Computed values

HSE06 run on low quartz (SiO2), Fe-on-Si substitution, charge -2, spin 2, about C2 symmetry, nucleus: Si with 4 O at 1.55 to 1.65 Å, 3.14 Å from the atom with the most spin, mean of 2 alike (remark: the isotropic part lacks core polarization) finished: Fermi-contact hyperfine coupling a for silicon-29 = -3.13 MHz, ²⁹Si anisotropic HFCC A_aniso (A∥ = A_iso + 2A_aniso) = -0.45 MHz
HSE06 ΔSCF on r2SCAN geometries run on hexagonal GaN, complex of a F-on-N substitution and an Al-on-Ga substitution, charge +2, atom: Al with 3 N at 1.85 to 1.86 Å and 1 F at 1.88 Å, part of the defect (remark: such values missed their lab check, which had only other elements) finished: Al 2p core-level binding energy shift relative to substitutional Al on the Ga site in charge state 0 = 1.57 eV
r2SCAN+rVV10 run on Hf0.5Zr0.5O2:Ge (9.38 cat%) in the monoclinic P21/c phase, zero stress, one Zr15Hf14Ge3O64 special quasirandom structure (SQS) finished: effective CN of Ge = 5.2, average bond distance of Ge to its bonded neighbors = 1.896 Å, effective CN of Hf = 6.6, average bond distance of Hf to its bonded neighbors = 2.120 Å, effective CN of Zr = 6.3, average bond distance of Zr to its bonded neighbors = 2.121 Å
r2SCAN+rVV10 run on freestanding (101)-oriented tetragonal Hf0.5Zr0.5O2 (P42/nmc) thin film with a thickness of 8 cation layers, indexed on a 3.6 × 3.6 × 5.2 Å cell, Hf and Zr in alternate planes, in-plane lattice relaxed, with areas as cut, bare (remark: not checked against measurements) finished: mean cation Bader charge QB in cation layer 7 from the higher-vacuum-level side = 2.69 e, mean cation Bader charge QB in cation layer 8 from the higher-vacuum-level side = 2.67 e
rev-vdW-DF2 run on adlayer of MoCp on Mo/Si-terminated tetragonal MoSi2(110), simulation cell of 1.25 nm² in the surface plane (remark: lies above a mixture of thinner and denser layers in rev-vdW-DF2) finished: φ (coverage 1.6 nm⁻²) = 3.78 eV, mean Bader partial charge summed over each adsorbate, at 1.6 adsorbates per square nanometer = -0.06 e
r2SCAN run on Ir (space group Fm-3m), interstitial nitrogen paired with off-centre substitutional oxygen on the iridium site, pair at 3.11 Å in a cell of 108 lattice sites, no bridging host atoms, 4 Ir in the first shell of N, 3 in that of O (remark: not checked against measurements; may include binding to the vacancy beside O; the interaction reaches far, so further shells and periodic images may matter) finished: pair binding energy (positive when binding is favorable) = 0.368 eV
r2SCAN-D4//ωB97X-D3(BJ) run on gas-phase dissociative ionization e⁻ + n-C3F7 → CF3CF2CF⁺ (rearranged) + F + 2 e⁻, parent molecule: heptafluoropropyl radical (remark: not checked against measurements) finished: reaction threshold energy from thermochemistry at 0 K = 13.56 eV
ωB97M-V//ωB97X-D3(BJ) run on Cl loss from TeCl(SH)⁺ to give Te(SH)⁺ in the gas phase (remark: not checked against measurements; a ground state's spin is unsure) finished: fragmentation energy at 0 K = 2.52 eV
transition-state theory on r2SCAN+rVV10 run on organosilicate glass (SiCOH) with one methyl group to three Si (modelled as Si30C10O55H30), one NO molecule (remark: not checked against measurements; the glass is a bond-switching model; the search can miss sites where the gas takes an electron or reacts; uncertain by an order of magnitude or more; a real film may be far more permeable; in some cells the gas only turns or shifts at the saddle, or the top is approximate, as no saddle converged, or the barrier is only a lower bound for its path) finished: base-10 logarithm of the dilute-gas permeability P in mol/(m s Pa) at 25 °C, median across 5 cells = -20.0, base-10 logarithm of the dilute-gas permeability P in mol/(m s Pa) at 200 °C, median across 5 cells = -18.1, base-10 logarithm of the dilute-gas permeability P in mol/(m s Pa) at 400 °C, median across 5 cells = -17.1
optB88-vdW//rev-vdW-DF2 run on elementary step CH3CH* + * → CH2CH* + H* on RuAl(100) with Al termination (remark: the same calculation in rev-vdW-DF2 missed its lab check) finished: barrier height from the adsorbed reactant to the transition state = 0.87 eV
TASK on r2SCAN+rVV10 geometries run on a shorted capacitor of tetragonal (P4mm) PbTiO3 (001) between SrO-ended SrRuO3(001) electrodes, 17 cation planes thick, ending in TiO2, cubic perovskite SrRuO3 strained to fit the film, abrupt single-domain model, with Zr in place of all the outermost cations at its top interface (remark: not checked against measurements; sensitive to spin; a band edge is near the Fermi level in r2SCAN+rVV10, so carriers may spill into the film; carriers spilled into the film in r2SCAN+rVV10, so barriers and fields reflect a pinned band edge, not the interface; such voltages were far off in lab checks, mostly with the wrong sign) finished: V_built-in (top-electrode minus bottom-electrode electron barrier, zero electric displacement) = -0.12 V
optB88-vdW//rev-vdW-DF2 run on cyclo[CH(SiI2)CHCHCHCH](ads) → C5H5(ads) + SiI2(ads) over Ni/Si-terminated NiSi (111) (remark: the same calculation in rev-vdW-DF2 missed its lab check) finished: barrier height from the adsorbed reactant to the transition state = 0.54 eV